Simulation summary

crystal  space group  system  theory  total magnetization of the cell [μ_B]  largest local spin magnetic moment μ_spin [μ_B]
FePCl  Pmn2₁, #31  sulfur atom occupying a chlorine lattice site (S_Cl), 12.5% S-doped  TPSS  1  0.672